Formula  Symmetry  Functional  Remark  Result  measured
tetragonal GaZn2CuS4  I-4, No. 82  HSE06  -  calculated direct band gap 2.46 eV; ρ 4.19 g cm⁻³  -
orthorhombic AlDy3S6  Cmc21, No. 36  HSE06  4f levels left out  calculated direct band gap 3.19 eV  -
zinc-blende GaSb  F-43m  r2SCAN  -  calculated direct band gap 0.42 eV  band gap 0.75 eV (zincblende, 300 K)
tetragonal HgMg2N2  I4/mmm, No. 139  HSE06  -  calculated direct band gap 0.45 eV  -
AgMg2AlTe4  Pmn21  r2SCAN  -  calculated direct band gap 2.37 eV  -
tetragonal ordered Mg0.5Hg0.5Se  I-42d, No. 122  HSE06  -  calculated direct band gap 1.65 eV; calculated energy gap including spin-orbit interaction 1.54 eV  -
monoclinic ScMn3Bi4O12  C2, No. 5  HSE06  -  calculated direct band gap 2.37 eV  -
monoclinic ZrGd2O5  C2/c, No. 15  HSE06  -  calculated direct band gap 4.72 eV  -